Calculated properties

r2SCAN gives Ge2TaMoN5 (P-6m2) an E_form of -0.52 eV/atom.
r2SCAN+rVV10 gives the (-111) surface of K19InSn(CN2)11 (P1) a γ_surf of 0.34 J/m².
DD-RSH-CAM gives rhombohedral GaGeH3CO3 (R-3) a calculated E_g (DD-RSH-CAM) of 8.01 eV.
PBEsol gives orthorhombic Bi2NiSrBa4 (Pbam) a K_0 of 26 GPa.